Formula & Symmetry & Case & Functional & Vacancy-induced Δμ$_{tot}$ [μB] \\
\hline
Mg2VN3 & Cmc21 & neutral N vacancy & DFT-r2SCAN & 1 \\
Cu$_3$SeTe$_3$V & R3m, #160 & neutral copper vacancy defect ($\mathrm{Va_{Cu}}$) & DFT-r2SCAN & 0.00 \\